Calculated properties

According to DFT (r2SCAN), rhombohedral ZrHfCSe (space group #160) has a V/N of 16 Å^3/atom. According to PET-OMat-S (machine-learned potential), trigonal InGa2Sb2 (space group #164) has an arithmetic mean of the Voigt and Reuss shear moduli of 11.84 GPa, an aggregate Young's modulus Y (VRH) of 31.61 GPa, a single-crystal elastic constant C11 of 53.19 GPa, a single-crystal elastic constant C12 of 32.81 GPa, a single-crystal elastic constant C13 of 20.28 GPa and a single-crystal elastic constant C33 of 41.34 GPa.